| formula | functional | remark | result |
|---|---|---|---|
| Ru/Ag(111) (single adatom, 3% biaxial compression) | transition-state theory on RPBE with r2SCAN+rVV10's prefactor | not checked against measurements; only a scale, as the barrier is under 3 kT | rate per path of hopping in the easiest direction (25 °C) 2.9e+11 s⁻¹; rate per path of hopping in the easiest direction (100 °C) 4.1e+11 s⁻¹; rate per path of hopping in the easiest direction (250 °C) 6.1e+11 s⁻¹; rate per path of hopping in the easiest direction (400 °C) 7.6e+11 s⁻¹ |
| isolated In adatom on H-passivated Si(111) with one H per top-layer Si atom | transition-state theory on PBEsol with r2SCAN+rVV10's prefactor | the same calculation in r2SCAN+rVV10 missed its lab check on barriers; only a scale, as the barrier is under 3 kT | rate per path of hopping in the easiest direction (250 °C) 6.4e+10 s⁻¹ |
| single zinc adatom on the bare NiSi(010) surface indexed in the Pnma setting with b as the smallest lattice parameter | transition-state theory on rev-vdW-DF2 with r2SCAN+rVV10's prefactor | the same calculation in r2SCAN+rVV10 missed its lab check on barriers; probably depends on the cell's size; the thin slab distorts; the surface is metastable, as it has a lower form | rate per path of hopping in the easiest direction (25 °C) 3e+07 s⁻¹; rate per path of hopping in the easiest direction (100 °C) 2.9e+08 s⁻¹; rate per path of hopping in the easiest direction (250 °C) 3.8e+09 s⁻¹; rate per path of hopping in the easiest direction (400 °C) 1.6e+10 s⁻¹ |
| a single Ga adatom on Ti(0001) | transition-state theory on r2SCAN+rVV10 with PBEsol's prefactor | this method missed its lab check on barriers; only a scale, as the barrier is under 3 kT | rate per path of hopping in the easiest direction (25 °C) 2.9e+11 s⁻¹; rate per path of hopping in the easiest direction (100 °C) 4.6e+11 s⁻¹; rate per path of hopping in the easiest direction (250 °C) 7.9e+11 s⁻¹; rate per path of hopping in the easiest direction (400 °C) 1.1e+12 s⁻¹ |
| single carbon adatom on a bare ZrN(100) surface | transition-state theory on RPBE with r2SCAN+rVV10's prefactor | the same calculation in r2SCAN+rVV10 missed its lab check on barriers; the program warned about an electronic state | rate per path of hopping in the easiest direction (25 °C) 2e-19 s⁻¹; rate per path of hopping in the easiest direction (100 °C) 4.4e-13 s⁻¹; rate per path of hopping in the easiest direction (250 °C) 7.5e-06 s⁻¹; rate per path of hopping in the easiest direction (400 °C) 0.077 s⁻¹ |
| Al/Au(111) (single adatom, 3% biaxial compression) | transition-state theory on r2SCAN+rVV10 | not checked against measurements; only a scale, as the barrier is under 3 kT | rate per path of hopping in the easiest direction (250 °C) 3.8e+11 s⁻¹; rate per path of hopping in the easiest direction (400 °C) 6.2e+11 s⁻¹ |
| isolated Ni adatom on single-layer MoSe2 | transition-state theory on rev-vdW-DF2 with r2SCAN+rVV10's prefactor | the same calculation in r2SCAN+rVV10 missed its lab check on barriers | rate per path of hopping in the easiest direction (25 °C) 0.0068 s⁻¹; rate per path of hopping in the easiest direction (100 °C) 6.7 s⁻¹; rate per path of hopping in the easiest direction (250 °C) 18000 s⁻¹; rate per path of hopping in the easiest direction (400 °C) 1.4e+06 s⁻¹ |
| single lead adatom on a bare GaN(10-10) surface | transition-state theory on rev-vdW-DF2 with r2SCAN+rVV10's prefactor | the same calculation in r2SCAN+rVV10 missed its lab check on barriers; assumes that the spin changes freely along the path; the prefactor is assumed, and may be tenfold off | rate per path of hopping in the easiest direction (25 °C) 3.8e+06 s⁻¹; rate per path of hopping in the easiest direction (100 °C) 5.3e+07 s⁻¹; rate per path of hopping in the easiest direction (250 °C) 1.1e+09 s⁻¹; rate per path of hopping in the easiest direction (400 °C) 5.9e+09 s⁻¹ |
| single sodium adatom on a bare InAs(110) surface | transition-state theory on r2SCAN+rVV10 | this method missed its lab check on barriers; a lower route may have been missed; the prefactor is assumed, and may be tenfold off | rate per path of hopping in the easiest direction (25 °C) 1.3e+07 s⁻¹; rate per path of hopping in the easiest direction (100 °C) 1.6e+08 s⁻¹; rate per path of hopping in the easiest direction (250 °C) 2.7e+09 s⁻¹; rate per path of hopping in the easiest direction (400 °C) 1.3e+10 s⁻¹ |
| single Cu adatom on a (1×1) Zn bilayer on Cu(111) | transition-state theory on RPBE with r2SCAN+rVV10's prefactor | not checked against measurements; the adatom is metastable, as it's lower once it enters or rearranges the surface; the added element's arrangement is assumed; only a scale, as the barrier is under 3 kT | rate per path of hopping in the easiest direction (25 °C) 4.5e+11 s⁻¹; rate per path of hopping in the easiest direction (100 °C) 6.3e+11 s⁻¹ |
| B adatom on Ta(110) | transition-state theory on RPBE with r2SCAN+rVV10's prefactor | the same calculation in r2SCAN+rVV10 missed its lab check on barriers | rate per path of hopping in the easiest direction (25 °C) 7.6e-06 s⁻¹; rate per path of hopping in the easiest direction (100 °C) 0.032 s⁻¹; rate per path of hopping in the easiest direction (250 °C) 430 s⁻¹; rate per path of hopping in the easiest direction (400 °C) 85000 s⁻¹ |
| single oxygen adatom on a bare RuO2(110) surface | transition-state theory on r2SCAN+rVV10 with rev-vdW-DF2's prefactor | this method missed its lab check on barriers; the slab's magnetism may be an artefact | rate per path of hopping in the easiest direction (25 °C) 2.4e-12 s⁻¹; rate per path of hopping in the easiest direction (100 °C) 1.8e-07 s⁻¹; rate per path of hopping in the easiest direction (250 °C) 0.067 s⁻¹; rate per path of hopping in the easiest direction (400 °C) 82 s⁻¹ |
| isolated Nb adatom on single-layer WS2 | transition-state theory on HSE06//r2SCAN+rVV10 with r2SCAN+rVV10's prefactor | the same calculation in r2SCAN+rVV10 missed its lab check on barriers; the adatom is metastable, as it's lower once it enters or rearranges the surface | rate per path of hopping in the easiest direction (25 °C) 860 s⁻¹; rate per path of hopping in the easiest direction (100 °C) 93000 s⁻¹; rate per path of hopping in the easiest direction (250 °C) 2e+07 s⁻¹; rate per path of hopping in the easiest direction (400 °C) 3.8e+08 s⁻¹ |
| Sn adatom on Ir(111) | transition-state theory on RPBE with r2SCAN+rVV10's prefactor | the same calculation in r2SCAN+rVV10 missed its lab check on barriers; only a scale, as the barrier is under 3 kT | rate per path of hopping in the easiest direction (250 °C) 1.4e+11 s⁻¹; rate per path of hopping in the easiest direction (400 °C) 2.3e+11 s⁻¹ |
| a single Ir adatom on Pt(111) under 1.5% of biaxial tension | transition-state theory on PBEsol | not checked against measurements; functionals disagree on its spin | rate per path of hopping in the easiest direction (25 °C) 6900 s⁻¹; rate per path of hopping in the easiest direction (100 °C) 390000 s⁻¹; rate per path of hopping in the easiest direction (250 °C) 3.8e+07 s⁻¹; rate per path of hopping in the easiest direction (400 °C) 4.9e+08 s⁻¹ |
| one Al adatom on Al(111) with substitutional Pb at x = 0.25 in the first atomic layer | transition-state theory on PBEsol | not checked against measurements; the adatom is metastable, as it's lower once it enters or rearranges the surface; the added element's arrangement is assumed; the prefactor is assumed, and may be tenfold off | rate per path of hopping in the easiest direction (25 °C) 350 s⁻¹; rate per path of hopping in the easiest direction (100 °C) 51000 s⁻¹; rate per path of hopping in the easiest direction (250 °C) 1.6e+07 s⁻¹; rate per path of hopping in the easiest direction (400 °C) 4.1e+08 s⁻¹ |
| Al/Mo(110) (single adatom, 1.5% biaxial compression) | transition-state theory on PBEsol with r2SCAN+rVV10's prefactor | not checked against measurements | rate per path of hopping in the easiest direction (25 °C) 75000 s⁻¹; rate per path of hopping in the easiest direction (100 °C) 2.7e+06 s⁻¹; rate per path of hopping in the easiest direction (250 °C) 1.6e+08 s⁻¹; rate per path of hopping in the easiest direction (400 °C) 1.6e+09 s⁻¹ |
| individual V atom on an uncovered MgO(100) substrate | transition-state theory on rev-vdW-DF2 with r2SCAN+rVV10's prefactor | the same calculation in r2SCAN+rVV10 missed its lab check on barriers; assumes that the spin changes freely along the path; functionals disagree on its spin | rate per path of hopping in the easiest direction (25 °C) 28000 s⁻¹; rate per path of hopping in the easiest direction (100 °C) 1e+06 s⁻¹; rate per path of hopping in the easiest direction (250 °C) 6e+07 s⁻¹; rate per path of hopping in the easiest direction (400 °C) 5.8e+08 s⁻¹ |
| W adatom on Hf(0001) | transition-state theory on RPBE with PBEsol's prefactor | the same calculation in r2SCAN+rVV10 missed its lab check on barriers; the program warned about an electronic state; functionals disagree on its spin; the slab's magnetism may be an artefact; only a scale, as the barrier is under 3 kT | rate per path of hopping in the easiest direction (250 °C) 1.1e+11 s⁻¹; rate per path of hopping in the easiest direction (400 °C) 2.1e+11 s⁻¹ |
| Ni adatom on Pd(111) | transition-state theory on RPBE with PBEsol's prefactor | the same calculation in r2SCAN+rVV10 missed its lab check on barriers; the slab's magnetism may be an artefact | rate per path of hopping in the easiest direction (25 °C) 1.6e+10 s⁻¹; rate per path of hopping in the easiest direction (100 °C) 4.4e+10 s⁻¹ |
| a single Au adatom on Ru(0001) under 3% of biaxial compression | transition-state theory on r2SCAN+rVV10 | not checked against measurements | rate per path of hopping in the easiest direction (25 °C) 2.2e+10 s⁻¹; rate per path of hopping in the easiest direction (100 °C) 4.7e+10 s⁻¹ |
| single Na adatom on diamond(111) with one H on each top C atom | transition-state theory on HSE06//r2SCAN+rVV10 | the same calculation in r2SCAN+rVV10 missed its lab check on barriers; a barrier under about 0.01 eV isn't resolved; the prefactor is assumed, and may be tenfold off; only a scale, as the barrier is under 3 kT | rate per path of hopping in the easiest direction (25 °C) 5.1e+12 s⁻¹; rate per path of hopping in the easiest direction (100 °C) 6.7e+12 s⁻¹; rate per path of hopping in the easiest direction (250 °C) 9.8e+12 s⁻¹; rate per path of hopping in the easiest direction (400 °C) 1.3e+13 s⁻¹ |
| isolated Ti_ad on W(110) (biaxial tension, ε = 3%) | transition-state theory on r2SCAN+rVV10 | not checked against measurements | rate per path of hopping in the easiest direction (25 °C) 3900 s⁻¹; rate per path of hopping in the easiest direction (100 °C) 240000 s⁻¹; rate per path of hopping in the easiest direction (250 °C) 2.6e+07 s⁻¹; rate per path of hopping in the easiest direction (400 °C) 3.5e+08 s⁻¹ |